DFT results

Q: What does PBE give for LaO6Sc3 (P63/m)?
A: The density is 4.44 g cm⁻³ and the cohesive energy Ec is 6.99 eV atom⁻¹.

Task: estimate the r²SCAN+U result for FeO3Sc (Pnma).
Answer: density 4.43 g cm⁻³ and energy above the convex hull of competing phases 29 meV per atom

Q: What does r2SCAN give for elpasolite-type K2NaGaF6 (Fm-3m)?
A: The density is 3.41 g cm⁻³, the energy above the convex hull of competing phases is -44 meV per atom and the cohesive energy Ec is 4.18 eV atom⁻¹.

Task: estimate the r²SCAN+rVV10 result for Rb2CuRhCl6 (Fm-3m).
Answer: density 4.02 g cm⁻³, energy above the convex hull of competing phases 4 meV per atom and cohesive energy Ec 3.39 eV atom⁻¹